Calculated properties

Within PET-MAD-S 1.6 (machine-learned potential), Mo3 Ta3 W2 [Imm2] (+1% biaxial strain in the (010) plane, other dimensions held) is found to have a strain-induced change in total energy of 4.203 meV/atom and an average of the two in-plane principal stresses (tension taken as positive) of 4.047 GPa.
Within DFT-r2SCAN, F6 Hg1 Pt1 [R3̄] (+1.6% uniaxial strain along [0001]) is found to have a strain-induced change in total energy of 0.195 meV/atom and a uniaxial stress (+ tensile, − compressive) of 0.420 GPa.
Hf2Pt2S3Se5 [P3m1] (+1% uniaxial strain along [1-100]) was studied in PET-MAD-S 1.6+D3(BJ) (machine-learned potential), where its strain-induced change in total energy equals 0.833 meV/atom and its uniaxial stress (+ tensile, − compressive) equals 1.188 GPa.
Cd2 Hg2 S1 Te3 [P3m1] (+1% biaxial strain in the (0001) plane, other dimensions held) was studied in Stillinger-Weber (force field), where its strain-induced change in total energy equals 2.167 meV/atom and its average of the two in-plane principal stresses (tension taken as positive) equals 1.085 GPa.
Ba1 O6 Pb1 Ti2 [Amm2] (+0.8% uniaxial strain along [010]) was studied in PET-OMAD-S (machine-learned potential), where its strain-induced change in total energy equals 0.502 meV/atom and its uniaxial stress (+ tensile, − compressive) equals 1.569 GPa.
Cs2InF5 [P4/mmm] (-1.5% biaxial strain in the (001) plane) was studied in DFT-PBEsol, where its strain-induced change in total energy equals 1.203 meV/atom and its average of the two in-plane principal stresses (tension taken as positive) equals -0.514 GPa.
Within DFT-PBEsol, okayamalite (Ca₂B₂SiO₇) (+2% uniaxial strain along [100], other dimensions held) is found to have a strain-induced change in total energy of 3.563 meV/atom and a uniaxial stress (+ tensile, − compressive) of 5.715 GPa.
Cu1 In1 S3 Sr1 [Cmcm] (-1.5% uniaxial strain along [001]) was studied in DFT-r2SCAN, where its strain-induced change in total energy equals 1.159 meV/atom and its uniaxial stress (+ tensile, − compressive) equals -1.134 GPa.
magnesium iron hydride [Fm3̄m] (+4.5% shear strain between [110] and [001]) was studied in MACE-MPA-0 (machine-learned potential), where its strain-induced change in total energy equals 2.890 meV/atom and its σ_shear equals 2.867 GPa.
A 2D slab of Ge1 Se6 Sn2 (-0.5% biaxial strain in its plane) was studied in DFT-r2SCAN, where its strain-induced change in total energy equals 0.646 meV/atom and its mean in-plane 2D stress (positive = tensile) equals -0.463 N/m.
Within r²SCAN+D3(BJ), Al1 Ga1 P1 Sb1 [P3m1] (+3.38% shear strain between [0001] and [11-20]) is found to have a strain-induced change in total energy of 2.619 meV/atom and a σ_shear of 1.045 GPa.
A sheet of SnMoS4 (+1.6% biaxial strain in its plane) was studied in DFT-r2SCAN, where its strain-induced change in total energy equals 4.366 meV/atom and its mean in-plane 2D stress (positive = tensile) equals 1.300 N/m.